{"compound": "BuOH adsorbed on amorphous SiO2 with 4.1 Si-CH3 per nm²", "system": "adsorbed without dissociation, 0.69/nm²", "method": "rev-vdW-DF2//r²SCAN+rVV10", "remark": "not checked against measurements; one small patch, and a learned potential made the glass", "adsorption energy, defined as E(adsorbate/surface) − E(surface) − E(free adsorbate) [eV]": -0.58}